Simulation summary

Task: estimate the scalar-relativistic r2SCAN result for an isolated pair of neutral Li and Pb atoms (lowest electronic state found, relative to the separate atoms) (remark: not checked against measurements; lacks spin-orbit coupling, which matters here).
Answer: interaction energy (0.7 Å apart) 157.5 eV, interaction energy (0.8 Å apart) 100.0 eV, interaction energy (0.9 Å apart) 64.33 eV, interaction energy (1 Å apart) 42.10 eV, interaction energy (1.1 Å apart) 28.08 eV and interaction energy (1.2 Å apart) 19.06 eV